According to HSE06, Ga_Al-V_Al in theta-Al₂O₃ (charge -2, spin 1/2, on the Al site with 4 O at a mean 1.77 Å and the Al site with 4 O at a mean 1.77 Å, about C1 symmetry, nucleus: Al with 6 O at 1.85 to 2.02 Å, 1.9 Å from the atom with the most spin) has an aluminum-27 nuclear quadrupole coupling eQV_zz/h of 3.21 MHz, a nuclear quadrupole coupling asymmetry η of 0.28, a Voronoi spin population of the atom of -0.005 electrons, a s-projected spin magnetization within the atom's PAW sphere of -0.003 electrons, an atomic p spin population ρ_p (PAW sphere) of -0.005 electrons and a d contribution to the site's PAW-sphere spin magnetisation of -0.001 electrons. At the PBEsol on HSE06 geometries level, a Li_Al center in wurtzite AlN (charge -1, spin 1/2, about C3v symmetry, nucleus: Al with 4 N at 1.82 to 1.92 Å, 3.77 Å from the atom with the most spin, mean of 6 alike) shows an aluminum-27 nuclear quadrupole coupling eQV_zz/h of -6.55 MHz and a Voronoi spin population of the atom of 0.000 electrons.